First-principles data

Ge3Se4O2 [P1], biaxial ε∥ = +2.4%, (010) plane / r2SCAN meta-GGA / distance from Ge to its farthest first-shell neighbor: 1.787 angstrom / out-of-plane strain ε⊥ for the (010) orientation: -1.684 %
germanium ditelluride [Pbcn] / r2SCAN meta-GGA / distance from Ge to its farthest first-shell neighbor: 3.185 angstrom
ordered K2Si0.5Ge0.5P2 [I222], under uniaxial strain of +1% in the [001] direction / r2SCAN meta-GGA / distance from Ge to its farthest first-shell neighbor: 2.348 angstrom / mean strain normal to the load axis: -0.210 %
Y2Ge2O7 [C2/m], +1% biaxial strain in the (001) plane / HSE06 hybrid DFT / distance from Ge to its farthest first-shell neighbor: 1.751 angstrom / out-of-plane strain ε⊥ for the (001) orientation: -1.129 %
Ge3O4 [P21/c], -0.75% uniaxial strain along [001] / r2SCAN+rVV10 / distance from Ge to its farthest first-shell neighbor: 1.927 angstrom / mean strain normal to the load axis: 0.326 %
SnGe8Pb3 [Pmm2], P = 0.5 GPa / DFT (PBEsol) / distance from Ge to its farthest first-shell neighbor: 2.699 angstrom / relative volume variation: -0.989 %
Ge2STe [Cm], +0.5% biaxial strain in the (100) plane / DFT (PBEsol) / distance from Ge to its farthest first-shell neighbor: 3.132 angstrom / out-of-plane strain ε⊥ for the (100) orientation: -0.533 %
Bi2GeO5 [Cmc21] / r2SCAN meta-GGA / distance from Ge to its farthest first-shell neighbor: 1.796 angstrom
ordered Sn0.25Ge0.75Se0.25Te0.75 [Pm], biaxial ε∥ = -0.5%, (001) plane / r2SCAN+rVV10 / distance from Ge to its farthest first-shell neighbor: 2.795 angstrom / out-of-plane strain ε⊥ for the (001) orientation: 0.203 %
GeSi5 [Imm2], under uniaxial strain of +1% in the [001] direction / DFT (PBEsol) / distance from Ge to its farthest first-shell neighbor: 2.404 angstrom / mean strain normal to the load axis: -0.275 %
ZrSi2CGe2 [Imm2], biaxial ε∥ = -1.5%, (100) plane / r2SCAN meta-GGA / distance from Ge to its farthest first-shell neighbor: 2.431 angstrom / out-of-plane strain ε⊥ for the (100) orientation: 2.171 %
CaGe2O5 [P-1] / HSE06 hybrid DFT / distance from Ge to its farthest first-shell neighbor: 1.950 angstrom
ordered Sn0.125Ge0.25Si0.625 [Pmm2] / r2SCAN meta-GGA / distance from Ge to its farthest first-shell neighbor: 2.420 angstrom
monoclinic copper germanium sulfide [Cc], biaxial ε∥ = +0.75%, (001) plane / r2SCAN meta-GGA / distance from Ge to its farthest first-shell neighbor: 2.349 angstrom / out-of-plane strain ε⊥ for the (001) orientation: -0.494 %
ordered Si0.5Ge0.5 [P21], under uniaxial strain of -3% in the [100] direction / r2SCAN meta-GGA / distance from Ge to its farthest first-shell neighbor: 2.468 angstrom / mean strain normal to the load axis: 0.542 %
ordered Sn0.5Ge0.5Se0.75Te0.25 [Pm], under uniaxial strain of +3% in the [010] direction / r2SCAN+rVV10 / distance from Ge to its farthest first-shell neighbor: 2.779 angstrom / mean strain normal to the load axis: -1.203 %
BaSrPt2Ge6 [Amm2], -1.5% uniaxial strain along [001] / r2SCAN meta-GGA / distance from Ge to its farthest first-shell neighbor: 2.730 angstrom
epsilon1-Cu3Ge [Pmmn] / r2SCAN meta-GGA / distance from Ge to its farthest first-shell neighbor: 2.665 angstrom
Sn2Ge5C [Cmm2], biaxial ε∥ = -0.8%, (100) plane / r2SCAN meta-GGA / distance from Ge to its farthest first-shell neighbor: 2.592 angstrom / out-of-plane strain ε⊥ for the (100) orientation: 0.495 %
ordered Ge0.25Si0.75 [Pmmn] / r2SCAN meta-GGA / distance from Ge to its farthest first-shell neighbor: 2.405 angstrom
La3Y3InGa2Ge3 [C2], biaxial ε∥ = -3%, (001) plane / r2SCAN meta-GGA / distance from Ge to its farthest first-shell neighbor: 2.719 angstrom / out-of-plane strain ε⊥ for the (001) orientation: 1.761 %
zirconium germanate [Cmmm], P = 4 GPa / HSE06 hybrid DFT / distance from Ge to its farthest first-shell neighbor: 1.946 angstrom / relative volume variation: -1.653 %
Si2Ge3C [Imm2], biaxial ε∥ = +1%, (001) plane / r2SCAN meta-GGA / distance from Ge to its farthest first-shell neighbor: 2.406 angstrom / out-of-plane strain ε⊥ for the (001) orientation: -0.708 %
ordered Sn0.875Ge0.125 [Cm], P = 6 GPa / r2SCAN meta-GGA / distance from Ge to its farthest first-shell neighbor: 2.626 angstrom / relative volume variation: -9.905 %
ordered Sn0.125Ge0.125Si0.75 [Pmm2], P = 2 GPa / HSE06 hybrid DFT / distance from Ge to its farthest first-shell neighbor: 2.397 angstrom / relative volume variation: -2.206 %
CaZrGeO5 [C2/c], biaxial ε∥ = +0.8%, (001) plane / r2SCAN meta-GGA / distance from Ge to its farthest first-shell neighbor: 1.761 angstrom / out-of-plane strain ε⊥ for the (001) orientation: -0.609 %
Ge2N2O [Cmc21], +0.8% biaxial strain in the (001) plane / r2SCAN meta-GGA / distance from Ge to its farthest first-shell neighbor: 1.836 angstrom / out-of-plane strain ε⊥ for the (001) orientation: -0.161 %
Zr4V3CrGe4 [C2/m], P = 10 GPa / r2SCAN meta-GGA / distance from Ge to its farthest first-shell neighbor: 2.795 angstrom / relative volume variation: -5.458 %
ordered GeS0.5Se1.5 [Cm], biaxial ε∥ = -2.4%, (001) plane / r2SCAN+D3(BJ) / distance from Ge to its farthest first-shell neighbor: 2.357 angstrom / out-of-plane strain ε⊥ for the (001) orientation: 0.935 %